C₂Mo₃N₂Ti in P3̄m1, #164, Ge-for-C substitution, on 1 of 8 sublattice sites by DFT (PBEsol) -> ΔE_sub 3.3 eV
B-type scandia in C2/m, #12 by AM05 -> calculated energy gap 3.5 eV [experiment: Sc2O3 (Ia-3): band gap 5.7 eV]
Al₅In₃P₈ in Cm, #8, neutral Al antisite on the P site (site 7 of 8), 32 atoms per supercell by DFT (PBEsol) -> mean radial shift ⟨Δr⟩ of the defect's first neighbours (negative if inward) 0.148 Å, maximum host-atom displacement 0.190 Å
boron nitride in P6̄m2, #187, two-dimensional (2D) nanosheet, 2L by revTPSS (remark: doubtful) -> IP 5.9 eV
PtSeTe in P3m1, #156 by PW91 -> average DOS within approximately ±0.4 eV of the Fermi level 0.320 states/eV per atom
BiSbSnTe₄, two-dimensional (2D) nanosheet by DFT (PBE) -> E_vac − E_CBM 4.3 eV
CaMg3Se4 in Pm-3m by DFT-LDA -> B0 64 GPa
Ru2B3 in P63/mmc, (10-10) surface, 5.0 Å film by DFT (PBEsol) -> calculated energy gap 0.0 eV
Cs₄I₁₂Pb₃Sn in Pm, #6 by DFT (PBE) -> mean separation ⟨d⟩ between lead and its 6 closest neighbors 3.286 Å, mean separation ⟨d⟩ between tin and its 6 closest neighbors 3.249 Å
chromium sulfur bromide in Pmmn, #59 by rev-vdW-DF2 -> V/N 22 Å³/atom
As₂Br₂HfTi in Pm, #6, two-dimensional (2D) nanosheet, 1L by PBE+D3(BJ) -> formation energy per atom -0.8 eV/atom
Co₃MgO₄ in C2/m, #12 by PET-OMat-S (machine-learned potential) (remark: not the ground state) -> V/N 10 Å³/atom
AlGa₃Sb₄ in P4̄3m, #215 by DFT (PBE) (remark: doubtful: the smearing may have much effect on the result) -> Debye temperature (elastic) 243.8 K
dhcp palladium by DFT (PBE) -> average DOS within approximately ±0.2 eV of the Fermi level 2.118 states/eV per atom, average band velocity magnitude at EF 2.388 10⁵ m/s
InGaN2 in Cm, (010) surface, 6.7 Å film by r2SCAN+D3(BJ)-ATM -> IP 5.7 eV
Ga3AlN4 in Cm by MACE-MPA-0 (machine-learned potential) -> formation energy per atom -0.8 eV/atom